First-principles data

the reaction MoO2(C2H5)F* + H* → MoO2F* + C2H6* on Mo(110) | harmonic transition-state theory on optB88-vdW//rev-vdW-DF2 (remark: the same calculation in rev-vdW-DF2 missed its lab check on barriers; the saddle is only one stage's, and another may be higher; DFT didn't follow the whole path) | common logarithm of the rate constant of the forward reaction in s⁻¹ per site, at 200 °C and unit coverages 5.4 | common logarithm of the rate constant of the forward reaction in s⁻¹ per site, at 300 °C and unit coverages 6.9 | common logarithm of the rate constant of the forward reaction in s⁻¹ per site, at 400 °C and unit coverages 7.9 | log10 of the backward rate constant in site⁻¹ s⁻¹ at 300 °C and unit coverages 7.0